DFT results

| crystal | symmetry | system | method | remark | result |
|---|---|---|---|---|---|
| Sr4GeS5 | I4 | at 1 GPa | HSE12s | - | lowest optical-branch frequency at the BZ center (negative for an imaginary mode) -36.91 cm-1 |
| Cd3Mg2S4Se | #44 | - | LDA | - | computed energy band gap 1.41 eV |
| NiIr3 | #166 | - | r2SCAN | doubtful | elastic constant C44 169.9 GPa; ν_VRH 0.255; polycrystalline longitudinal elastic wave velocity vl 5.443 km s⁻¹; transverse acoustic velocity vT in polycrystalline form 3.121 km s⁻¹; θD from the mean sound velocity 434.0 K |
| Be3Sn3Se4Te2 | #156 | - | PET-MAD-S 1.6 (machine-learned potential) | without LO-TO splitting | highest optical phonon frequency at Γ 496 cm-1 |
| MgLi2Br4 | #65 | - | r2SCAN+D3(BJ)-ATM | - | volume 23.1 A^3/atom |
| AlAuHf | #187 | - | r2SCAN | - | average DOS within approximately ±0.2 eV of the Fermi level 0.443 states/eV per atom; Fermi-surface average of vF 5.534 10⁵ m/s; Drude plasma energy ħω_p averaged over directions 4.656 eV; bare in-plane plasma frequency ωp,ab 4.092 eV; c-axis Drude plasma frequency 5.617 eV; ρ0λ averaged over transport directions 13.76 10⁻¹⁶ Ω m² |
| Pt5Rh | #65 | -3% biaxial strain parallel to (010) | r2SCAN | - | volume 14.7 A^3/atom |
| In2TlRbCl4 | #10 | +3.6% biaxial strain parallel to (010) | r2SCAN | - | energy relative to the unstrained structure 6.530 meV/atom; average in-plane stress (σxx + σyy)/2 (tensile > 0) 0.837 GPa |
| C11b Cr2Al | I4/mmm | +2% uniaxial strain along [100] | HSE12 | - | computed energy band gap 0.00 eV |
| CoW2 | #69 | - | PBEsol | without LO-TO splitting | highest optical phonon frequency at Γ 239 cm-1 |
| CdSiS3 | R-3 | on the lattice of ZnSiS3 | HSE06+D3 | - | computed min. direct gap 2.475 eV |
| 4H-Ag | #194 | -1% biaxial strain parallel to (0001) | HSE06 | - | average DOS within approximately ±0.2 eV of the Fermi level 0.236 states/eV per atom; Fermi-surface average of vF 14.92 10⁵ m/s; average in-plane stress (σxx + σyy)/2 (tensile > 0) -1.776 GPa |
| CdHg4Se2Te3 | #44 | -1% biaxial strain parallel to (010) | r2SCAN | - | volume 32.6 A^3/atom |
| Ti2N2Se | P-3m1 | - | r2SCAN | - | E_f -1.53 eV/atom |
| ScYNiSiO6 | #146 | - | HSE06 | - | computed energy band gap 5.58 eV |
| BaNaAs | #187 | - | PBEsol | - | elastic constant C44 7.07 GPa; ν_VRH 0.326; polycrystalline longitudinal elastic wave velocity vl 3.291 km s⁻¹; transverse acoustic velocity vT in polycrystalline form 1.671 km s⁻¹; θD from the mean sound velocity 179.1 K |